| crystal | space group | system | functional | remark | result |
|---|---|---|---|---|---|
| IrRhCoAl3 | P4mm | Pt substituting for Ir, 1 in 4 | DFT (PBEsol) | - | ΔE_sub 0.17 eV |
| PtNi₃ | R-3m | - | HISS | - | computed band-gap energy 0.00 eV |
| W₂IrPt | P4/mmm | - | r2SCAN meta-GGA | - | unit cell dimension a 2.736 Å; unit-cell edge length c 8.056 Å; ρ_calc 20.79 g/cm3; mean nearest-neighbour distance 2.736 Å; minimum atomic pair distance r_min 2.736 Å |
| TlInSe | C2/m | (100) surface, 16.2 Å thin film | DFT-LDA | - | DOS within ~0.2 eV of EF 0.133 states/eV per atom |
| CaZnSi | P63/mmc | Sn substituting for Si, 12.5% Sn | PBEsol+D3 | - | DOS within ~0.4 eV of EF 0.294 states/eV per atom |
| Sc₂ZrN₂ | R-3m | - | r2SCAN meta-GGA | - | DOS within ~0.4 eV of EF 0.516 states/eV per atom |
| BaAu₂GaAl | P4/nmm | (100) surface, 9.2 Å thin film | HSE06 hybrid DFT | - | workfunction 3.47 eV |
| Sr2UCuAgS5 | Cm | - | DFT (PBEsol) | - | E_f -1.35 eV per atom |
| Ba₅Ga₅Si | P-6m2 | neutral Si self-interstitial (Siᵢ), calculated in a cell of 33 atoms | r2SCAN+SOC | - | DOS within ~0.4 eV of EF 0.408 states/eV per atom |
| V₄C₂PS | P-6m2 | - | DFT (PBEsol) | - | C33 372.2 GPa; C44 185.9 GPa; Poisson's ratio (Voigt–Reuss–Hill average) 0.245; aggregate compressional wave velocity VP 8.711 km/s; shear sound speed (polycrystalline) 5.061 km/s; Debye temperature from elastic constants 755.6 K |
| InGa3N2As2 | Pm | Se substituting for As (next to 3 Ga and 1 In), 1 in 8 | DFT (PBEsol) | - | ΔE_sub -0.58 eV |
| SrMgAgAl2 | Imm2 | (010) surface, 6.8 Å film | DFT (PBEsol) | - | DOS within ~0.2 eV of EF 0.660 states/eV per atom |
| CaIrGaAl | R3m | neutral Al vacancy (VAl), calculated in a cell of 52 atoms | r2SCAN meta-GGA | - | DOS within ~0.4 eV of EF 0.398 states/eV per atom |
| Pd₄Cu₃As | I4/mmm | P substituting for As (PAs), 1-in-4 replacement | HSE06 hybrid DFT | - | ΔE_sub 0.07 eV |
| Mg₆TiO₈ | Fm-3m | Ga substituting for Mg (GaMg), 1-in-24 replacement | r2SCAN+rVV10 | - | total spin magnetic moment of the cell 1 μB; maximum local spin moment 0.336 μB |
| ZrPd2Ag | P4/mmm | (110) surface, 7.3 Å film | HSE06 hybrid DFT | doubtful | workfunction 4.28 eV |